First-principles data

PET-MAD-S 1.6 (machine-learned potential) run on HgGeO3 (R32), -2% biaxial strain in the (0001) plane finished: energy relative to the unstrained cell = 12.39 meV/atom, mean in-plane stress, positive in tension = -8.566 GPa
PET-OMAD-S (machine-learned potential) run on hexagonal HfWN2 (P-6m2, no. 187) finished: shear modulus (Hill average) = 132.1 GPa, Young's modulus (Hill average) = 344.1 GPa, elastic constant C11 = 460.0 GPa, elastic constant C12 = 204.6 GPa, elastic constant C13 = 216.7 GPa, elastic constant C33 = 423.4 GPa
GGA-PBEsol run on triclinic Bi3SbO7 (P-1, no. 2) (remark: doubtful: it includes the strain energy of another functional's geometry) finished: energy of formation = -1.3 eV per atom
r²SCAN run on Ba2TiSnO6 (Fm-3m) finished: volume = 13 Å³ per atom
PET-OMat-S (machine-learned potential) run on trigonal In3P2Sb (P3m1, no. 156) finished: elastic constant C44 = 22.84 GPa, Poisson's ratio (Hill average) = 0.281, Vickers hardness (empirical estimate) = 3.630 GPa, longitudinal speed of sound in a polycrystal = 3.998 km/s, transverse speed of sound in a polycrystal = 2.207 km/s, elastic Debye temperature = 236.7 K
r²SCAN run on Sn2CO2, nanosheet, biaxial strain ε∥ = +6% finished: ionization potential = 7.0 eV
GGA-PBEsol run on rock-salt SrTe, under biaxial strain of +1.6% in the (001) plane, other dimensions fixed finished: lowest optical phonon at the zone centre (negative if imaginary) = 106.2 cm⁻¹
GGA-PBEsol run on HfZrSn2S8, nanosheet finished: theoretical band gap = 1.3 eV
GGA-PBEsol run on tetragonal YInSnMoS8 (I-4m2, no. 119) finished: lattice constant a = 8.659 Å, lattice constant c = 7.900 Å, density = 3.784 g/cm³, mean distance to the nearest neighbour = 2.358 Å, shortest distance from Mo to its first shell of neighbours = 2.167 Å, longest distance from Mo to its first shell of neighbours = 2.167 Å
rVV10 run on trigonal ordered In0.25Ga0.75Te (P3m1, no. 156), uniaxially strained by +1.5% along [1-100] (remark: doubtful) finished: lattice constant c = 16.83 Å
MACE-MPA-0 (machine-learned potential) run on rhombohedral InBiC3N6 (R3c, no. 161) (remark: without LO-TO splitting) finished: top optical phonon = 2257 cm⁻¹
GGA-PBE run on HfZr3O8 (Amm2), +0.75% uniaxial strain along [010] finished: mean electron mass = 0.86 electron masses